Simulation summary

Q: What does r2SCAN+rVV10 give for La8SbP3Te4 (R-3m)?
A: The band centre from the Fermi level (filled shells, Sb 5p) is -2.36 eV, the electrons per atom (filled shells, P 3p) is 3.8, the band centre from the Fermi level (filled shells, P 3p) is -2.63 eV, the electrons per atom (filled shells, Te 5s) is 1.6, the band centre from the Fermi level (filled shells, Te 5s) is -11.82 eV and the electrons per atom (filled shells, Te 5p) is 4.4.

Q: What does DFT-r2SCAN give for monoclinic Ta4Hf2C3P3 (C2/c, No. 15)?
A: The band centre from the Fermi level (filled shells, P 3p) is -4.28 eV.

Task: estimate the r2SCAN+rVV10 result for rhombohedral In2MnSe2S2 (R3m, No. 160).
Answer: band centre from the Fermi level (filled shells, Se 4p) -3.38 eV, electrons per atom (filled shells, S 3p) 4.8 and band centre from the Fermi level (filled shells, S 3p) -3.42 eV

Q: What does DFT-r2SCAN give for monoclinic BiSc6As2P3 (C2/m, No. 12)?
A: The band centre from the Fermi level (filled shells, As 4s) is -10.64 eV, the electrons per atom (filled shells, As 4p) is 4.1, the band centre from the Fermi level (filled shells, As 4p) is -2.56 eV, the electrons per atom (filled shells, P 3p) is 4.1 and the band centre from the Fermi level (filled shells, P 3p) is -2.87 eV.